r2SCAN gives Pd5Cu4Ga (P4/mmm) a shear modulus of 51.0 GPa, a Young's modulus of 139 GPa, a Poisson ratio of 0.37, a density of 10.6 g/cm³, a hydrostatic bulk modulus of 173 GPa and a universal anisotropy index of 4.5.
r2SCAN gives Nb4SnB2S (P-6m2) a shear modulus of 104 GPa, a Young's modulus of 259 GPa, a Poisson ratio of 0.25, a density of 7.36 g/cm³, a hydrostatic bulk modulus of 171 GPa and a universal anisotropy index of 0.26.
r2SCAN predicts that NiHg4 (Im-3m) has a shear modulus of 33.9 GPa, a Young's modulus of 87.3 GPa, a Poisson ratio of 0.29, a density of 12.8 g/cm³, a hydrostatic bulk modulus of 68.2 GPa and a universal anisotropy index of 0.02.
r2SCAN predicts that MnCoB (Pmma) has a shear modulus of 158 GPa, a Young's modulus of 388 GPa, a Poisson ratio of 0.23, a density of 7.45 g/cm³, a hydrostatic bulk modulus of 235 GPa and a universal anisotropy index of 0.25.
r2SCAN predicts that Chevrel phase LiMo6Se8 (R-3) has a shear modulus of 11.0 GPa, a Young's modulus of 30.5 GPa, a Poisson ratio of 0.39, a density of 6.43 g/cm³, a hydrostatic bulk modulus of 42.9 GPa and a universal anisotropy index of 18.
r2SCAN gives ZrPdPtZn (I-4m2) a shear modulus of 49.3 GPa, a Young's modulus of 135 GPa, a Poisson ratio of 0.37, a density of 11.8 g/cm³, a hydrostatic bulk modulus of 172 GPa and a universal anisotropy index of 1.8.
r²SCAN+rVV10 predicts that K4VP2S9 (Pna21) has a shear modulus of 11.3 GPa, a Young's modulus of 29.1 GPa, a Poisson ratio of 0.28, a density of 2.25 g/cm³, a hydrostatic bulk modulus of 22.3 GPa and a universal anisotropy index of 0.75.
r²SCAN+rVV10 gives La4PTeSe2 (P2/m) a shear modulus of 37.7 GPa, a Young's modulus of 96.1 GPa, a Poisson ratio of 0.27, a density of 6.15 g/cm³, a hydrostatic bulk modulus of 70.7 GPa and a universal anisotropy index of 2.0.
r2SCAN gives LuFe2Si2 (I4/mmm) a shear modulus of 69.6 GPa, a Young's modulus of 178 GPa, a Poisson ratio of 0.28, a density of 7.61 g/cm³, a hydrostatic bulk modulus of 133 GPa and a universal anisotropy index of 0.91.
r2SCAN predicts that Nb2PtZn (Pmmm) has a shear modulus of 78.5 GPa, a Young's modulus of 208 GPa, a Poisson ratio of 0.32, a density of 11.6 g/cm³, a hydrostatic bulk modulus of 196 GPa and a universal anisotropy index of 2.2.
r²SCAN+rVV10 gives PdVTe4 (Cm) a shear modulus of 16.1 GPa, a Young's modulus of 42.0 GPa, a Poisson ratio of 0.31, a density of 7.20 g/cm³, a hydrostatic bulk modulus of 31.1 GPa and a universal anisotropy index of 3.3.
r2SCAN gives Zr2MnNi9 (P4/mmm) a shear modulus of 88.0 GPa, a Young's modulus of 227 GPa, a Poisson ratio of 0.29, a density of 8.60 g/cm³, a hydrostatic bulk modulus of 183 GPa and a universal anisotropy index of 0.38.